Simulation summary

ZrSnS$_2$Se$_2$ [P3m1, #156] by DFT-r2SCAN → CBM effective mass 0.46 m_e
In$_2$Ga$_6$Te$_3$Se$_5$ [P3m1, #156] by r2SCAN+D3(BJ) → CBM effective mass 0.13 m_e
La2S2Se [P-3m1] by PBE+D3(BJ) → CBM effective mass 0.78 m_e
BaPbZr2O6 [Pmm2], +3% uniaxial strain along [001] by vdW-DF (remark: doubtful) → CBM effective mass 0.70 m_e
wurtzite cadmium selenide [P6$_3$mc, #186], (0001) plane strained biaxially by +2.4% by DFT-r2SCAN → CBM effective mass 0.09 m_e; vs expt.: unstrained CdSe (wurtzite, P63mc): electron mass = 0.13 m_e (300 K)
In$_5$GaSe$_6$, sheet, -0.75% in-plane biaxial strain by GLLB-SC → CBM effective mass 0.20 m_e
Mg$_4$ZnO$_5$ [I4/m, #87] by PBE+D3(BJ) → CBM effective mass 0.31 m_e
Ga$_4$Se$_3$S [P3m1, #156], under biaxial strain of -4.5% in the (0001) plane, other dimensions fixed by r2SCAN+rVV10 → CBM effective mass 0.47 m_e